DFT results

ordered NbMoS1.5Se2.5 (P3m1, No. 156), tellurium replacing selenium (site 2 of 5), 1-in-15 replacement | rVV10 | substitution energy E_sub 0.61 eV
Mg3RhPd2Ga3 (P-62m), Cd substituting for Mg, 1 in 9 | TM (remark: doubtful: it includes the strain energy of another functional's geometry) | substitution energy E_sub 0.51 eV
CaTiNbIr2 (I-4m2), Sc substituting for Ca, 1 in 5 | PET-OMAD-S (machine-learned potential) | substitution energy E_sub 0.08 eV
A-type Y2O3 (P-3m1, No. 164), sodium replacing yttrium, 1-in-18 replacement | MS0 (remark: doubtful: it includes the strain energy of another functional's geometry) | substitution energy E_sub 8.85 eV
TaNbGe (Pnma, No. 62), indium replacing germanium, 1-in-8 replacement | DFT (PBEsol) | substitution energy E_sub 2.09 eV
B2 PdAl (Pm-3m, No. 221), bismuth replacing palladium, 1-in-16 replacement | r²SCAN+rVV10 (remark: doubtful) | substitution energy E_sub 4.37 eV
Ba3Sr3AgZn2 (P31m, No. 157), mercury replacing zinc, 1-in-6 replacement | MS1 | substitution energy E_sub -1.11 eV
CoNi2Sn4 (R-3m, No. 166), zinc replacing nickel, 1-in-8 replacement | SOGGA (remark: doubtful: it includes the strain energy of another functional's geometry) | substitution energy E_sub 0.72 eV
ordered Mg2.5Zn0.5In (C2/m, No. 12), cadmium replacing indium, 1-in-8 replacement | r2SCAN meta-GGA | substitution energy E_sub 0.05 eV
NiAgCu2In2 (P3m1), Pd substituting for Ag, 1 in 6 | MACE-MPA-0 (machine-learned potential) | substitution energy E_sub -0.78 eV
Pt2Ge (P31m), W substituting for Pt (11-fold site), 1 in 18 | DFT (PBEsol) | substitution energy E_sub 2.17 eV
WAs2 (C2/m, No. 12), niobium replacing tungsten, 1-in-12 replacement | DFT (PBEsol) | substitution energy E_sub -1.39 eV
HfNbZn2 (P4/mmm), Sc substituting for Hf, 1 in 8 | r2SCAN meta-GGA | substitution energy E_sub -0.03 eV
Ag12Ga3Sn (P4/mmm, No. 123), lithium replacing gallium (site 2 of 2), 1-in-6 replacement | r²SCAN+SOC (remark: doubtful: it includes the strain energy of another functional's geometry) | substitution energy E_sub -0.70 eV
Rh3Ni2CuAl6 (C2/m, No. 12), silver replacing rhodium (site 1 of 2), 1-in-9 replacement | PET-OMAD-S (machine-learned potential) | substitution energy E_sub 2.27 eV
PdAl2 (Fm-3m, No. 225), scandium replacing aluminum, 1-in-16 replacement | HSE06 hybrid DFT (remark: doubtful: it includes the strain energy of another functional's geometry) | substitution energy E_sub 0.07 eV
Na3Ba3SbBi2 (P31m), Lu substituting for Ba, 1 in 9 | r2SCAN meta-GGA | substitution energy E_sub 1.99 eV
Sc10Ge3Te3 (P-62m, No. 189), bismuth replacing scandium (next to 3 Ge, 10 Sc and 2 Te), 1-in-20 replacement | rMS-RPBEl (remark: doubtful: it includes the strain energy of another functional's geometry) | substitution energy E_sub 1.72 eV
Cr3Si-type Mo3Pt, cobalt replacing platinum, 1-in-8 replacement | HSE06 hybrid DFT (remark: doubtful) | substitution energy E_sub 0.55 eV
Ba6Ni5O15 (R32, No. 155), cobalt replacing nickel (site 2 of 3), 1-in-5 replacement | optB88-vdW (remark: doubtful: it includes the strain energy of another functional's geometry) | substitution energy E_sub -0.75 eV
ordered In0.375Ga0.625P0.25Sb0.75 (Pmm2, No. 25), arsenic replacing phosphorus (next to 2 Ga and 2 In), 1-in-4 replacement | HSE06 hybrid DFT (remark: doubtful: it includes the strain energy of another functional's geometry) | substitution energy E_sub -0.16 eV
ReO2F3 (P21/c, No. 14), molybdenum replacing rhenium, 1-in-8 replacement | DFT-LDA (remark: doubtful: it includes the strain energy of another functional's geometry) | substitution energy E_sub 0.79 eV
SrMgSc2Au4 (R-3m, No. 166), hafnium replacing scandium, 1-in-8 replacement | r2SCAN meta-GGA | substitution energy E_sub 0.81 eV
H2Cd2SO6 (C2/c, No. 15), zinc replacing cadmium, 1-in-8 replacement | DFT (PBEsol) (remark: doubtful: the cell isn't fully relaxed) | substitution energy E_sub -0.34 eV
Ca5Ge3 (I4/mcm, No. 140), aluminum replacing germanium (9-fold site), 1-in-12 replacement | HSE06 hybrid DFT (remark: doubtful: it includes the strain energy of another functional's geometry) | substitution energy E_sub 1.63 eV
Hf5Si3 (P63/mcm, No. 193), calcium replacing hafnium (15-fold site), 1-in-20 replacement | r2SCAN meta-GGA | substitution energy E_sub 1.36 eV
Mn2FeCoN4 (I-4), Cu substituting for Co, 1 in 4 | PET-OMat-S (machine-learned potential) | substitution energy E_sub 1.00 eV
ordered W0.8Mo0.2S1.2Te0.8, chlorine replacing sulfur (site 2 of 6) in a sheet, 1-in-18 replacement | PET-OMat-S (machine-learned potential) | substitution energy E_sub 0.53 eV
ordered Ga0.75Al0.25As (P21, No. 4), zinc replacing gallium (site 3 of 3), 1-in-12 replacement | MACE-MPA-0 (machine-learned potential) | substitution energy E_sub 0.39 eV
Y4PtGa12 (Im-3m, No. 229), indium replacing gallium (12-fold site), 1-in-24 replacement | DFT (PBEsol) | substitution energy E_sub 0.54 eV
Pd2Ge (P31m, No. 157), platinum replacing germanium (site 2 of 2), 1-in-9 replacement | DFT (PBEsol) (remark: doubtful: it relaxed to a cell whose proportions differ from the given one's by over 8%) | substitution energy E_sub 2.17 eV
HfRuGa5 (P4/mmm, No. 123), scandium replacing hafnium, 1-in-4 replacement | DFT (PBEsol) | substitution energy E_sub -0.69 eV